Q: What does DFT (r2SCAN) give for Nb2Co2SiGe in P21/m ((2,2) superlattice)?
A: The density is 8.262 g/cm^3, the mean distance to the closest neighbouring atom is 2.415 angstrom, the cell length a is 6.264 angstrom, the lattice parameter b is 3.675 angstrom, the lattice parameter c is 7.061 angstrom and the β (conventional cell) is 90.47 deg.

Task: estimate the DFT (r2SCAN) result for ScTaIr2Sb2 in Pmn21.
Answer: density 11.60 g/cm^3, mean distance to the closest neighbouring atom 2.638 angstrom, cell length a 4.422 angstrom, lattice parameter b 8.847 angstrom, lattice parameter c 6.248 angstrom and mean bond length at the Sc site for 10-fold coordination 2.975 angstrom

Task: estimate the DFT (PBEsol) result for TaNbRu2Co2Al2 in P-4m2 ((2,2) superlattice).
Answer: density 9.838 g/cm^3, mean distance to the closest neighbouring atom 2.605 angstrom, cell length a 4.259 angstrom, lattice parameter c 12.06 angstrom, mean bond length at the Nb site for 8-fold coordination 2.612 angstrom and mean bond length at the Ta site for 8-fold coordination 2.606 angstrom

Q: What does DFT (r2SCAN) give for Ti2CdAu in Pmm2 ((3,3) superlattice)?
A: The density is 9.524 g/cm^3, the mean distance to the closest neighbouring atom is 2.782 angstrom, the cell length a is 3.282 angstrom, the lattice parameter b is 10.17 angstrom, the lattice parameter c is 6.351 angstrom and the mean bond length at the Au site for 14-fold coordination is 3.021 angstrom.

Task: estimate the DFT (r2SCAN) result for CuSiAsS in R3m.
Answer: density 4.338 g/cm^3, mean distance to the closest neighbouring atom 2.217 angstrom, cell length a 3.773 angstrom, lattice parameter c 18.50 angstrom and mean bond length at the Si site for 4-fold coordination 2.330 angstrom

Q: What does DFT (r2SCAN) give for Nb4Co4InGa in P4/m ((1,1) superlattice)?
A: The density is 8.960 g/cm^3, the mean distance to the closest neighbouring atom is 2.537 angstrom, the cell length a is 6.907 angstrom, the lattice parameter c is 3.076 angstrom, the mean bond length at the In site for 14-fold coordination is 2.987 angstrom and the mean bond length at the Ga site for 14-fold coordination is 2.860 angstrom.

Task: estimate the DFT (PBEsol) result for Fe3Co in Pmmn (remark: doubtful).
Answer: density 9.441 g/cm^3, mean distance to the closest neighbouring atom 2.387 angstrom, cell length a 3.875 angstrom, lattice parameter b 4.840 angstrom, lattice parameter c 4.247 angstrom and mean bond length at the Fe site for 12-fold coordination 2.415 angstrom

Q: What does DFT (PBEsol) give for Ti4Fe2IrRh in P4/nmm ((2,2) superlattice)?
A: The density is 9.134 g/cm^3, the mean distance to the closest neighbouring atom is 2.603 angstrom, the cell length a is 4.256 angstrom, the lattice parameter c is 12.01 angstrom, the mean bond length at the Ir site for 8-fold coordination is 2.607 angstrom and the mean bond length at the Rh site for 8-fold coordination is 2.602 angstrom.

Q: What does DFT (r2SCAN) give for BaSrCu2Ge4 in C2/m (2 + 2 superlattice)?
A: The density is 6.145 g/cm^3, the mean distance to the closest neighbouring atom is 2.686 angstrom, the cell length a is 17.98 angstrom, the lattice parameter b is 4.558 angstrom, the lattice parameter c is 8.477 angstrom and the β (conventional cell) is 90.02 deg.

Task: estimate the DFT (r2SCAN) result for CdHgSe2 in P-4m2 ((3,3) superlattice).
Answer: density 6.673 g/cm^3, mean distance to the closest neighbouring atom 2.667 angstrom, cell length a 4.364 angstrom, lattice parameter c 18.46 angstrom, mean bond length at the Cd site for 4-fold coordination 2.660 angstrom and mean bond length at the Hg site for 4-fold coordination 2.679 angstrom

Task: estimate the DFT (PBEsol) result for CuAuAgIn in Pmm2 ((1,1) superlattice).
Answer: density 12.08 g/cm^3, mean distance to the closest neighbouring atom 2.797 angstrom, cell length a 4.536 angstrom, lattice parameter b 5.912 angstrom, lattice parameter c 4.952 angstrom and mean bond length at the Au site for 12-fold coordination 2.864 angstrom

Task: estimate the DFT (PBEsol) result for MnAl2Ga in P63/mmc.
Answer: density 5.127 g/cm^3, mean distance to the closest neighbouring atom 2.473 angstrom, cell length a 4.121 angstrom, lattice parameter c 7.868 angstrom and mean bond length at the Ga site for 3-fold coordination 2.379 angstrom

Task: estimate the DFT (PBEsol) result for Co2Al2SiGe in P4mm ((1,1) superlattice).
Answer: density 5.611 g/cm^3, mean distance to the closest neighbouring atom 2.402 angstrom, cell length a 3.834 angstrom, lattice parameter c 5.486 angstrom, mean bond length at the Ge site for 10-fold coordination 2.604 angstrom and mean bond length at the Si site for 10-fold coordination 2.572 angstrom

Task: estimate the DFT (r2SCAN) result for TaCoIr in Pmma ((2,2) superlattice).
Answer: density 17.12 g/cm^3, mean distance to the closest neighbouring atom 2.591 angstrom, cell length a 11.82 angstrom, lattice parameter b 3.759 angstrom, lattice parameter c 7.545 angstrom and mean bond length at the Ir site for 12-fold coordination 2.732 angstrom

Task: estimate the DFT (r2SCAN) result for TiPdNiAl in F-43m.
Answer: density 7.204 g/cm^3, mean distance to the closest neighbouring atom 2.619 angstrom, cell length a 6.048 angstrom and mean bond length at the Ti site for 8-fold coordination 2.619 angstrom

Task: estimate the DFT (r2SCAN) result for LaCuAuGa2 in I-4m2.
Answer: density 9.071 g/cm^3, mean distance to the closest neighbouring atom 2.694 angstrom, cell length a 4.412 angstrom, lattice parameter c 10.14 angstrom and mean bond length at the Ga site for 5-fold coordination 2.542 angstrom

Q: What does DFT (r2SCAN) give for Y3ZrIr2Rh2 in P4/mmm ((4,4) superlattice)?
A: The density is 10.12 g/cm^3, the mean distance to the closest neighbouring atom is 2.885 angstrom, the cell length a is 3.327 angstrom, the lattice parameter c is 28.11 angstrom, the mean bond length at the Rh site for 8-fold coordination is 2.936 angstrom and the mean bond length at the Ir site for 8-fold coordination is 2.942 angstrom.

Q: What does DFT (r2SCAN) give for Ti2Pt2CuPdAu2 in P-4m2 ((2,2) superlattice)?
A: The density is 14.29 g/cm^3, the mean distance to the closest neighbouring atom is 2.744 angstrom, the cell length a is 3.931 angstrom, the lattice parameter c is 15.78 angstrom, the mean bond length at the Pd site for 12-fold coordination is 2.788 angstrom and the mean bond length at the Cu site for 12-fold coordination is 2.779 angstrom.

Q: What does DFT (PBEsol) give for Nb4Ru2Co3Pt3 in R-3m ((2,2) superlattice)?
A: The density is 12.62 g/cm^3, the mean distance to the closest neighbouring atom is 2.568 angstrom, the cell length a is 4.994 angstrom, the lattice parameter c is 48.84 angstrom, the mean bond length at the Co site for 6-fold coordination is 2.460 angstrom and the mean bond length at the Pt site for 6-fold coordination is 2.533 angstrom.

Task: estimate the DFT (r2SCAN) result for VMoNi4 in Pmmm ((1,1) superlattice).
Answer: density 9.123 g/cm^3, mean distance to the closest neighbouring atom 2.494 angstrom, cell length a 2.555 angstrom, lattice parameter b 3.582 angstrom, lattice parameter c 7.592 angstrom and mean bond length at the V site for 12-fold coordination 2.525 angstrom

Task: estimate the DFT (PBEsol) result for indium sesquioxide (In2O3) in P-3m1.
Answer: density 7.461 g/cm^3, mean distance to the closest neighbouring atom 2.160 angstrom, cell length a 3.427 angstrom, lattice parameter c 6.075 angstrom and mean bond length at the In site for 7-fold coordination 2.305 angstrom
Experiment gives In2O3 (bcc, Ia-3) a density of 7.18 g/cm³.

Task: estimate the DFT (PBEsol) result for BST 50/50 (BaSrTi2O6) in Pmm2 ((2,2) superlattice).
Answer: density 5.651 g/cm^3, mean distance to the closest neighbouring atom 2.068 angstrom, cell length a 3.926 angstrom, lattice parameter b 5.584 angstrom, lattice parameter c 11.17 angstrom and mean bond length at the Ba site for 12-fold coordination 2.806 angstrom

Task: estimate the DFT (PBEsol) result for Ce2Au2SiGe in P3m1 ((1,1) superlattice).
Answer: density 9.992 g/cm^3, mean distance to the closest neighbouring atom 2.702 angstrom, cell length a 4.323 angstrom, lattice parameter c 7.956 angstrom, mean bond length at the Ge site for 3-fold coordination 2.523 angstrom and mean bond length at the Si site for 3-fold coordination 2.497 angstrom

Task: estimate the DFT (PBEsol) result for CoCuAuNi2 in P4mm ((1,1) superlattice).
Answer: density 12.11 g/cm^3, mean distance to the closest neighbouring atom 2.483 angstrom, cell length a 2.649 angstrom, lattice parameter c 17.07 angstrom, mean bond length at the Au site for 12-fold coordination 2.677 angstrom and mean bond length at the Cu site for 12-fold coordination 2.522 angstrom